Simulation summary

FeNiB [Fmmm], (111) surface, sites: 1 | RPA, on RPBE's structures | E_ads^RPA(OH) -0.38 eV